First-principles data

NbIn2O5 [Pc] was studied in DFT (r2SCAN), where its density equals 5.89 g/cm³, its energy above competing phases equals 69 meV/atom and its cohesive energy equals 5.38 eV/atom. Within r2SCAN+rVV10, Au2O3Se3S [P21/m] is found to have a density of 6.93 g/cm³, an energy above competing phases of -12 meV/atom and a cohesive energy of 3.61 eV/atom. TiRhCu2O6 [P21] was studied in DFT (r2SCAN), where its density equals 6.06 g/cm³, its energy above competing phases equals 56 meV/atom, its cohesive energy equals 5.03 eV/atom and its states at Fermi level equals 0.18 per eV per atom. MnInAl2 [P4/mmm] was studied in DFT (r2SCAN), where its density equals 5.28 g/cm³, its energy above competing phases equals 177 meV/atom, its cohesive energy equals 3.22 eV/atom and its states at Fermi level equals 0.44 per eV per atom. Within DFT (r2SCAN), MoSc2O5 [C2/m] is found to have a density of 4.80 g/cm³, an energy above competing phases of 44 meV/atom and a cohesive energy of 6.64 eV/atom. Within DFT (r2SCAN), Zr7B8N3 [P-3m1] is found to have a density of 6.49 g/cm³, an energy above competing phases of 25 meV/atom, a cohesive energy of 7.10 eV/atom and a states at Fermi level of 0.17 per eV per atom. CaBi2ZrS6 [P21/m] was studied in DFT (r2SCAN), where its density equals 5.38 g/cm³, its energy above competing phases equals 90 meV/atom and its cohesive energy equals 4.16 eV/atom. Within r2SCAN+U, Rh3GaFeCu3O9 [P3m1] is found to have a density of 6.58 g/cm³ and an energy above competing phases of 21 meV/atom. Within r2SCAN+rVV10, Ge3As2Se3 [P2] is found to have a density of 4.74 g/cm³, an energy above competing phases of 46 meV/atom and a cohesive energy of 3.47 eV/atom. TiMo2In [Cmc21] was studied in DFT (r2SCAN), where its density equals 8.29 g/cm³, its energy above competing phases equals 46 meV/atom, its cohesive energy equals 4.73 eV/atom and its states at Fermi level equals 0.53 per eV per atom. RhCoSbAs3 [P21/c] (no spin) was studied in r2SCAN+rVV10, where its density equals 8.10 g/cm³ and its cohesive energy equals 4.20 eV/atom. BiCu8 [I4/mmm] was studied in DFT (r2SCAN), where its density equals 9.99 g/cm³, its energy above competing phases equals 158 meV/atom, its cohesive energy equals 3.56 eV/atom and its states at Fermi level equals 0.32 per eV per atom. Zr3PtB3 [P2/m] was studied in DFT (r2SCAN), where its density equals 8.64 g/cm³, its energy above competing phases equals 85 meV/atom, its cohesive energy equals 6.85 eV/atom and its states at Fermi level equals 0.35 per eV per atom. Sr3O2 [P4/nmm] was studied in DFT (r2SCAN), where its density equals 4.18 g/cm³, its energy above competing phases equals 34 meV/atom, its cohesive energy equals 4.56 eV/atom and its states at Fermi level equals 0.04 per eV per atom. Cr3Sc2Ge4 [Pnma] was studied in DFT-PBEsol, where its density equals 6.77 g/cm³, its energy above competing phases equals 23 meV/atom and its states at Fermi level equals 0.47 per eV per atom. Within DFT (r2SCAN), In4C3PH11F12 [Cm] is found to have a density of 3.53 g/cm³, an energy above competing phases of 30 meV/atom and a cohesive energy of 3.86 eV/atom. BaCs2Si4 [P213] (no spin) was studied in DFT (r2SCAN), where its density equals 3.42 g/cm³ and its cohesive energy equals 3.41 eV/atom. Sr27Se20S6 [R-3m] was studied in r2SCANh, where its density equals 4.23 g/cm³ and its energy above competing phases equals 12 meV/atom. Within DFT (r2SCAN), RhCoGe [Pnma] is found to have a density of 10.01 g/cm³, an energy above competing phases of 130 meV/atom, a cohesive energy of 4.92 eV/atom and a states at Fermi level of 0.68 per eV per atom. SrCu2RhN3 [P-1] was studied in DFT (r2SCAN), where its density equals 5.89 g/cm³, its energy above competing phases equals 47 meV/atom, its cohesive energy equals 4.44 eV/atom and its states at Fermi level equals 0.26 per eV per atom. Within DFT (r2SCAN), NaBrF2 [R-3m] is found to have a density of 3.23 g/cm³, an energy above competing phases of 39 meV/atom and a cohesive energy of 2.82 eV/atom. Ag2AlSn3Ge3 [Pmma] was studied in DFT (r2SCAN), where its density equals 6.11 g/cm³, its energy above competing phases equals 48 meV/atom, its cohesive energy equals 3.39 eV/atom and its states at Fermi level equals 0.09 per eV per atom. Within r2SCAN+U, NiZnSrO3 [P21/m] is found to have a density of 5.85 g/cm³ and an energy above competing phases of 70 meV/atom. CmCoSi [Pnma] was studied in DFT (r2SCAN), where its density equals 10.89 g/cm³, its energy above competing phases equals 63 meV/atom, its cohesive energy equals 4.94 eV/atom and its states at Fermi level equals 0.47 per eV per atom. Experimentally, SiC (F-43m) has a density of 3.21 g/cm³ (β (3C), 293 K) and a cohesive energy of 6.34 eV per atom (β (cubic)). 3C-SiC was studied in DFT (r2SCAN), where its density equals 3.22 g/cm³, its energy above competing phases equals -299 meV/atom and its cohesive energy equals 6.44 eV/atom. Hg3As4O12Cl2 [R-3] was studied in r2SCAN+rVV10, where its density equals 5.59 g/cm³, its energy above competing phases equals 61 meV/atom and its cohesive energy equals 3.53 eV/atom. Measurements on Mo2C (hexagonal close-packed, P63/mmc) find a density of 9.2 g/cm³ (X-ray density). Measurements on Mo2C (β, hexagonal, P63/mmc) find a cohesive energy of 7.18 eV per atom (atomization energy from thermochemical data at 298 K). Mo2C [Pnnm] was studied in DFT (r2SCAN), where its density equals 9.11 g/cm³, its cohesive energy equals 6.42 eV/atom and its states at Fermi level equals 0.559 per eV per atom. Within DFT (r2SCAN), Si3S4 [P212121] is found to have a density of 1.98 g/cm³, an energy above competing phases of 28 meV/atom and a cohesive energy of 4.31 eV/atom. TcRuFeO6 [C2] was studied in r2SCAN+U, where its density equals 6.23 g/cm³ and its energy above competing phases equals 56 meV/atom. Within r2SCAN+U, TiCrPt2O6 [P-1] is found to have a density of 8.99 g/cm³, an energy above competing phases of 60 meV/atom and a states at Fermi level of 0.04 per eV per atom. NbNi3Se5 [P-3] was studied in r2SCAN+rVV10, where its density equals 6.96 g/cm³, its energy above competing phases equals 41 meV/atom, its cohesive energy equals 4.44 eV/atom and its states at Fermi level equals 0.40 per eV per atom. Experiment gives GeSe (Pnma) a density of 5.6 g/cm³ and a cohesive energy of 642 kJ/mol, or 3.33 eV per atom (heats of formation). α-GeSe [Pnma] was studied in r2SCAN+rVV10, where its density equals 5.32 g/cm³ and its cohesive energy equals 3.59 eV/atom.